Calculated properties

PET-OMat-S (machine-learned potential) predicts that LiMg2 (P-3m1) has a Voigt–Reuss–Hill shear modulus of 15.52 GPa, a Hill-averaged Young's modulus of 38.76 GPa, a stiffness matrix element C11 of 49.94 GPa, a stiffness matrix element C12 of 21.74 GPa, a stiffness matrix element C13 of 9.13 GPa and a stiffness matrix element C33 of 51.98 GPa.
Measurements on Ru (P63/mmc) find a shear modulus of 176 GPa and a Young's modulus of 414 GPa (annealed). Measurements on Ru (hcp, P63/mmc) find a Poisson's ratio of 0.25 (298 K, annealed). MACE-MPA-0 (machine-learned potential) predicts that Ru (Fm-3m) has a Voigt–Reuss–Hill shear modulus of 214.7 GPa, a Hill-averaged Young's modulus of 527.0 GPa, a stiffness matrix element C11 of 524.3 GPa, a stiffness matrix element C12 of 220.5 GPa, a stiffness matrix element C44 of 270.9 GPa and a Poisson's ratio (Hill) of 0.227.